First-principles data

the gas-phase ion-pair formation e⁻ + IrH2F2 → IrHF2⁺ + H⁻ + e⁻ / ωB97M-V//ωB97X-D3(BJ) (remark: not checked against measurements) / 0 K thermochemical limit for the reaction: 12.20 eV
(0001) surface of α-Al2O3 with 2.9 HF per nm² adsorbed on the clean surface, A = 1.37 nm² per surface cell / r2SCAN+rVV10 / mean net atomic charge (Bader) of added H with 1 O neighbors: 0.64 e / mean H-O bond length for added H bonded to 1 O: 0.970 Å
the gas-phase ligand exchange TaF5 + BH3 → TaHF4 + BH2F / PBE0-D3(BJ)//ωB97X-D3(BJ) (remark: not checked against measurements) / enthalpy of reaction at 298 K: 18.8 kJ mol⁻¹
clean AlAs (110) facet, reaction AsH3(g) → AsH2* + H* (dissociative adsorption; AsH2 goes to the Al atom and H to the As atom) at two bonded surface atoms (bare Al and bare As), lateral cell area of 1.36 nm² / rev-vdW-DF2//r2SCAN+rVV10 (remark: not checked against measurements) / E_ads before reaction (negative = bound): -0.67 eV / energy of the product relative to the separated reactants: -0.21 eV / reaction energy for the lowest-energy site found, from separated reactants to product: -0.71 eV
hydroxylated monoclinic ZrO2(-111), with 4.5 bridging OH per nm², tricarbonyl(2,3-dimethylbutadiene)ruthenium adsorbed, 1.33 nm² cell / r2SCAN+rVV10 / nearest-neighbour distance from the molecule's H to surface Zr: 2.51 Å / Bader net charge of the adsorbate: 0.00 e
wurtzite AlN co-doped with Mg (16.7% of cation sites) and Ta (8.33% of cation sites), (0001) layer biaxially strained by -3%, one Al36Mg8Ta4N48 quasirandom cell, no configurational averaging / r2SCAN+rVV10 / Al effective coordination number: 3.9 / average length of bonds to Al: 1.869 Å / Mg effective coordination number: 3.9 / average length of bonds to Mg: 2.012 Å / Ta effective coordination number: 4.0 / average length of bonds to Ta: 1.927 Å
amorphous InGaZnO4 (cooled at 270 K/ps), O atom (bonded to 1 In and 2 Ga; 3.44 Å from the defect) at an O vacancy holding one H (charge +1; as H on metal; the missing O was bonded to 1 Ga and 3 Zn; nearest metals Ga at 1.8 Å, Zn at 2.1 Å, Zn at 2.3 Å, Zn at 2.8 Å and Zn at 2.9 Å) / r²SCAN (remark: not checked against measurements; a learned potential made the glass; without the cell's charged background, about 0.2 eV higher per unit of positive charge; with the core hole its sign may differ) / initial-state contribution to the O 1s binding energy shift from the average over O atoms in the defect-free film: -0.34 eV / initial-state chemical shift of the O 1s XPS binding energy from the same atom's defect-free value: 0.03 eV
In-Ga-Zn oxide (amorphous, 3:1:2 metal atomic ratio), O atom (bonded to 3 Ga; 2.94 Å from the defect) at an O vacancy holding one H (charge +1; as H on metal; the missing O was bonded to 2 In and 1 Ga; nearest metals Ga at 1.8 Å, In at 2.2 Å, In at 2.4 Å, Ga at 3.4 Å and Zn at 3.5 Å) / r²SCAN (remark: not checked against measurements; a learned potential made the glass; without the cell's charged background, about 0.2 eV higher per unit of positive charge; with the core hole its sign may differ) / initial-state contribution to the O 1s binding energy shift from the average over O atoms in the defect-free film: 0.90 eV / initial-state chemical shift of the O 1s XPS binding energy from the same atom's defect-free value: 0.09 eV
reaction Ru(EtCp)* → Ru(cyclo[C(CH2CH3)CCHCHCH])* + H* on Ru(10-15) / optB88-vdW//rev-vdW-DF2 (remark: the same calculation in rev-vdW-DF2 missed its lab check; the barrier may be far too high, as the path may not begin at the reactant's lowest pose) / Ea from the adsorbed reactant: 1.11 eV
monoclinic HfO2, interstitial titanium atom, charge -1, spin 1/2, about C1 symmetry, nucleus: O with 4 Hf at 2.10 to 2.25 Å, 3.24 Å from the atom with the most spin / HSE / Np↑ − Np↓ in the atom's PAW sphere: 0.014 electrons
Q³ α-cristobalite SiO2(101) surface (4.9 SiOH nm⁻²), band of the Si-O stretch of OH bonded to Si (mixed with the motion of the slab's own bonds; one mode per cell) at the reacting site after the step O-HfCl3* + NH3 → O-HfCl2(NH2)* + HCl (earlier: HfCl4 binds at O-H and loses Cl as HCl), A_cell = 1.6 nm² / rev-vdW-DF2 (remark: the product may have lower forms) / bond length averaged over the stretching bonds: 1.624 Å
Si-Si bond cleavage in Si(SiH3)(OH)2-SiH3 (a cluster model of silicon) by NH3 in aqueous solution, 3 extra explicit H2O, [etchant] = 1 M, associative pathway / PBE0-D3(BJ)/SMD//B3LYP-D4 (remark: this method missed its lab check) / Gibbs free energy change from the separated reactants to the product complex at 25 °C: -38.9 kJ mol⁻¹
scission of surface-bound Ir(CH2CHCH2)(CH2CCH2) into surface-bound Ir(CH2CHCH2) and CH2CCH2 on Ir(111) / r2SCAN+rVV10//rev-vdW-DF2 (remark: the same calculation in rev-vdW-DF2 missed its lab check) / Ea from the adsorbed reactant: 0.36 eV
InGaZnO4 (R3m) doped with tungsten to 7.7×10²⁰ atoms/cm³ (6.25% of the indium sites), crystal with Ga and Zn in separate layers, periodic array of neutral dopants, at the undoped r2SCAN lattice, site symmetry 3m / r²SCAN (remark: not checked against measurements) / average linear lattice strain if the cell were allowed to relax: 0.027 % / relative c-axis expansion expected on cell optimization: -0.027 % / lattice strain perpendicular to the c axis upon cell relaxation: 0.054 % / linear lattice dilation per unit dopant density: 0.35 Å3 / theoretical strain-only band gap change ΔEg on doping: -0.002 eV
Al/Sc-terminated Al3Sc(111) with adsorbed AlI / RPBE//rev-vdW-DF2 (remark: the same calculation in rev-vdW-DF2 missed its lab check on binding energies) / ΔG of adsorption at 200 °C and a pressure of 10 Pa, harmonic adsorbate model: -0.63 eV / ΔG of adsorption at 300 °C and a pressure of 10 Pa, harmonic adsorbate model: -0.38 eV / ΔG of adsorption at 400 °C and a pressure of 10 Pa, harmonic adsorbate model: -0.14 eV
TiN(111) terminated by a full O overlayer where the next N plane would sit, with one H per three O, reaction O-H* + Ru(chd)(CO)3 → O-Ru(CO)3(chd·H)* (Ru(chd)(CO)3 = tricarbonyl(1,3-cyclohexadiene)ruthenium), cell footprint 0.93 nm², gas pressure set to 10 Pa / transition-state theory on rev-vdW-DF2//r2SCAN+rVV10 (remark: this method missed its lab check on sticking probabilities; with estimated vibrations) / log10(k/s⁻¹) from the adsorbed state at 250 °C: -6.1
c-Si, vacancy next to an interstitial hydrogen atom, charge 0, spin 1/2, about Cs symmetry, nucleus: Si with 3 Si at 2.34 Å, with the most spin / DD-PBE0 on HSE06 geometries / local spin population from Voronoi analysis: 0.474 electrons
N on O's site in amorphous In-Ga-Zn oxide (In:Ga:Zn = 1:3:2), at an O site originally bonded to Ga at 1.86 Å, Ga at 1.89 Å, In at 2.19 Å / r²SCAN (remark: a learned potential made the glass; not checked against measurements, and a related check on crystals missed; one site in one model) / reaction energy ΔE for V_O (charge 0) + ½N2 → filled site (charge -1) with EF at the conduction band minimum (negative if favourable): -0.62 eV / reaction energy ΔE for V_O (charge +2) + ½N2 → filled site (charge -1) with EF at the conduction band minimum (negative if favourable): -0.93 eV
4H-SiC, oxygen substituting for carbon, 4H polytype, charge +1, spin 1/2, on the hexagonal site of C, about Cs symmetry, nucleus: C with 4 Si at 1.88 to 1.90 Å, 4.59 Å from the atom with the most spin, mean of 2 alike / PBEsol on HSE06 geometries / isotropic ¹³C hyperfine coupling constant: 19.6 MHz / b(¹³C) (where A∥ = a + 2b): 0.91 MHz / local spin population from Voronoi analysis: 0.012 electrons
SiH3(NiPr2) adsorbed on bare anatase TiO2(101), coverage 0.86 per nm², intact / r2SCAN+rVV10 / Q_Bader(adsorbate), net: 0.08 e / change in vacuum level on adsorption: -0.64 eV
interstitial oxygen in amorphous indium gallium zinc oxide (In:Ga:Zn = 3:2:1), at a site where it rests at charge 0 as a peroxide ion, with O bonded to In at 2.14 Å, In at 2.14 Å, and O bonded to Zn at 1.96 Å, In at 2.24 Å, Zn at 2.30 Å / HSE (remark: a learned potential made the glass; not checked against measurements, and a related check on crystals missed; a single hole may be bound too weakly; one site in one model) / (−1/0) level's depth below the conduction band minimum: 0.99 eV / (−2/−1) level's depth below the conduction band minimum: 1.13 eV / (−1/0) level relative to the valence band maximum: 1.43 eV / (−2/−1) level relative to the valence band maximum: 1.29 eV
O diffusion along the Σ13 (510)[001] symmetric tilt grain boundary in bcc Mo / GGA-PBEsol (remark: the same calculation in r2SCAN missed its lab check; the saddle lies below the minimum in this method, so it's no true barrier) / activation energy in the easiest direction minus the bulk value: 0.67 eV / activation energy in the easiest direction minus the bulk value, plus the segregation energy: -1.93 eV
dissociative (e,2e) ionization of gas-phase CuCl(PF3) to PF3⁺ and neutral CuCl / r2SCAN-D4//ωB97X-D3(BJ) (remark: not checked against measurements) / 0 K thermochemical limit for the reaction: 13.00 eV
gaseous SbH2(NHMe), name: dihydrido(methylamido)antimony / ωB97X-D3(BJ) / distance from the Sb centre to the nearest ligand H atom: 1.704 Å / longest Sb(center)–H(ligand) distance: 1.718 Å / Sb–N interatomic distance: 2.016 Å / angle between two Sb–H bonds: 90 degrees / smallest angle between Sb–H and Sb–N bonds at the same Sb atom: 93 degrees / largest ∠H–Sb–N: 98 degrees